hafnium indium carbide MAX phase [P6$_{3}$/mmc, hexagonal] | vdW-DF2 | calculated band gap 0.00 eV; vs experiment: band gap 0 eV (211 MAX phase, a metal, no gap)
C$_{5}$H$_{4}$N$_{2}$O$_{3}$S$_{2}$ [P$\bar{1}$, triclinic] | rVV10 | formation energy -0.46 eV/atom
InSiGe2C3N [Pm] | r2SCAN+D3(BJ)-ATM | hole mass (harmonic mean over directions) 0.511 m_e
CdZn4S3Se2 [I-4m2] | Stillinger-Weber (force field) | elastic constant C44 28.56 GPa | Poisson's ratio (Hill average) 0.334 | longitudinal speed of sound in a polycrystal 4.847 km/s | transverse speed of sound in a polycrystal 2.421 km/s | elastic Debye temperature 289.1 K
Ta$_{2}$SnS$_{6}$ [C2/m, monoclinic] | rVV10 | volume 23.6 Å³/atom
ScCr$_{2}$AlO$_{6}$ [R3, rhombohedral] | HSEsol | net magnetic moment 0.60 μB/atom
HfTa$_{2}$Pt$_{2}$S$_{10}$ [C2/m, monoclinic], biaxially strained by +3% in the (001) plane | r2SCAN+D3(BJ) | density of states within about 0.4 eV of the Fermi level 0.319 states/eV per atom | energy relative to the unstrained cell 9.604 meV/atom | mean in-plane stress, positive in tension 2.484 GPa
Zr$_{3}$AlO [Cmcm, orthorhombic], biaxially strained by +0.5% in the (001) plane | HSE06 hybrid DFT | volume 17.2 Å³/atom
ZrGaMg$_{2}$ [I4/mmm, tetragonal], lattice parameters set to ZrGaAl$_{2}$ values | vdW-DF2 | density of states within about 0.2 eV of the Fermi level 0.881 states/eV per atom | mean Fermi velocity 3.732 10⁵ m/s
CCl4 [C2/c], at 8 GPa | HSE06+D3 | calculated band gap 5.55 eV
Nb$_{3}$CrAl$_{2}$C$_{2}$ [P3m1, trigonal] | MS0 | volume 13.6 Å³/atom
Ca4As2HBr [R3m], R3m order with 20% unlike pairs | DFT (PBEsol) | volume 24.9 Å³/atom
Cu$_{2}$HgSnSe$_{2}$S$_{2}$ [Fmm2, orthorhombic], biaxially strained by -1.6% in the (001) plane | HSE06 hybrid DFT | calculated smallest direct gap 0.567 eV
HfTa$_{2}$VO$_{8}$ [C222, orthorhombic], at p = 3 GPa | DFT (PBEsol) | volume 12.6 Å³/atom
CaAlGe [P$\bar{6}$m2, hexagonal] | DFT (PBEsol) | density 3.471 g/cm³ | mean distance to the nearest neighbour 2.712 Å | lattice constant a 4.223 Å | lattice constant c 4.326 Å | mean distance from the Ca site to its 12 nearest neighbours 3.259 Å
Ti$_{4}$CrMoPt$_{2}$ [P4/mmm, tetragonal] | AM05 (remark: doubtful: it includes the strain energy of another functional's geometry) | formation energy -0.56 eV/atom